Hg₄In₂O₇ (P6₃/mmc) | r2SCAN | volume 15.9 Å³ per atom
β-indium(II) selenide (P6₃/mmc) | Boltzmann equation in r2SCAN+rVV10 | share of the lattice thermal conductivity that is tunnelling between modes at 300 K by the Boltzmann equation in r2SCAN 0.54 % | ratio of the lattice thermal conductivity in r2SCAN with dispersion forces at 300 K in the best direction to that in the worst 7.6 | lattice thermal conductivity in its worst direction at 300 K by the Boltzmann equation in r2SCAN 1.38 W/(m K) | mean width of the phonons, as a share of their frequency, in r2SCAN with dispersion forces at 300 K 0.9 % | mean lattice thermal conductivity at 300 K by the Boltzmann equation in r2SCAN 7.43 W/(m K) [experiment: InSe (γ, R3m): thermal conductivity = 1.74 W/(m K) (along c)]
epsilon-Hf₃N₂ | Eliashberg theory (on r2SCAN's linear response, with PBEsol's spin-orbit correction) | Sommerfeld coefficient γ in r2SCAN, with any correction for spin-orbit coupling 3.75 mJ/(mol K²) | superconducting temperature by anisotropic Eliashberg theory in r2SCAN, with any correction for spin-orbit coupling 0.0 K | electron-phonon coupling λ 0.31 | superconducting temperature by isotropic Eliashberg theory in r2SCAN, with any correction for spin-orbit coupling 0.0 K | product of λ and the phonons' mean square energy in r2SCAN, with any correction for spin-orbit coupling 423 meV² | logarithmic mean energy of the phonons that couple 24.7 meV
Sc₄Co₃Al₁₆ (P4/mmm) | r2SCAN | net magnetic moment 0.00 μB per atom
ordered Sn₀.₂₅Si₀.₇₅O₂ (P3₂21) | HSE06 | calculated band gap 5.60 eV
Y₅GaTe₅ (C2/m) | HSE06 | net magnetic moment 0.00 μB per atom
Ba₃PtO₄ (I4/mmm) | r2SCAN | net magnetic moment 0.00 μB per atom
TaNb₁₂In₃ (100) surface (Fm3̄) | r2SCAN | surface energy 2.21 J/m²